crystal	system	functional	remark	result
CH$_3$NC(CH$_3$)NCH$_2$O(a) → CH$_3$NC(CH$_3$)NCHO(a) + H(a) on the Cu(111) facet	-	RPBE//rev-vdW-DF2	-	activation barrier relative to the adsorbed reactant 0.80 eV
SiI$_3$N(C(CH$_3$)(NCH$_3$))(CH$_3$)_ads → SiI$_2$N(C(CH$_3$)(NCH$_3$))(CH$_3$)_ads + I_ads on IrSi(011) (Si termination, b < a < c)	-	r2SCAN+rVV10//rev-vdW-DF2	the same calculation in rev-vdW-DF2 missed its lab check; a lower, chelated state may have been missed	activation barrier relative to the adsorbed reactant 0.06 eV
the reaction SiBr2Cl* → SiBr2* + Cl* on Si-terminated tetragonal MoSi2(112)	-	RPBE//rev-vdW-DF2	the saddle has no imaginary mode on a rigid slab	activation barrier relative to the adsorbed reactant 0.54 eV
transformation of surface-bound Ta(NH)Br$_2$ into surface-bound Ta(HBr)NBr on the nitrogen-terminated (10$\bar{1}$1) face of epsilon-TaN	-	RPBE//rev-vdW-DF2	only an estimate, as no saddle converged	activation barrier relative to the adsorbed reactant 2.41 eV
reaction Ru(Me-amd)(CO)* → Ru(CO)* + Me-amd* on Al-terminated RuAl(100)	Me-amd: N,N'-dimethylacetamidinate	rev-vdW-DF2	this method missed its lab check	activation barrier relative to the adsorbed reactant 0.80 eV
F–Si bond cleavage in adsorbed SiF on Mo(110), leaving F* and Si*	-	rev-vdW-DF2	this method missed its lab check	activation barrier relative to the adsorbed reactant 1.04 eV
Nb(CH$_3$)Cl* → Nb(CH$_3$)* + Cl* on the Si-terminated NbSi$_2$(10$\bar{1}$2) surface	-	optB88-vdW//rev-vdW-DF2	the same calculation in rev-vdW-DF2 missed its lab check	activation barrier relative to the adsorbed reactant 0.72 eV
reaction Rh(MeCp)(chd)* → Rh(chd)* + (MeCp)* on Rh(111)	chd: 1,3-cyclohexadiene	RPBE//rev-vdW-DF2	the path may rise further; only an estimate, as no saddle converged; the reactant is unbound in this method, so this means little	activation barrier relative to the adsorbed reactant 0.43 eV
CH$_2$C(O)CHC(CH$_2$)O* dissociation to CH$_2$CCHC(CH$_2$)O* + O* on Si-terminated PtSi(011) (cell axes ordered b < a < c)	-	RPBE//rev-vdW-DF2	the barrier may be too low, as DFT didn't follow the whole path	activation barrier relative to the adsorbed reactant 1.11 eV
SiClF* → SiF* + Cl* on the Si-terminated NiSi$_2$(111) surface	-	optB88-vdW//rev-vdW-DF2	the same calculation in rev-vdW-DF2 missed its lab check	activation barrier relative to the adsorbed reactant 0.29 eV
the reaction cyclo[C(CH2CH3)CH2CH2CHCH]* → EtCpH* + H* on Ru/Si-terminated CsCl-type RuSi(110)	EtCpH: 1-ethylcyclopentadiene	optB88-vdW//rev-vdW-DF2	the same calculation in rev-vdW-DF2 missed its lab check	activation barrier relative to the adsorbed reactant 0.86 eV
surface reaction AlH$_2$(Me-amd)(ads) → AlH$_2$(ads) + Me-amd(ads) on Al/Ni-terminated NiAl(110)	Me-amd: N,N'-dimethylacetamidinate	r2SCAN+rVV10//rev-vdW-DF2	the same calculation in rev-vdW-DF2 missed its lab check	activation barrier relative to the adsorbed reactant 0.76 eV; transition-state energy referenced to the vapor-phase reactant -1.85 eV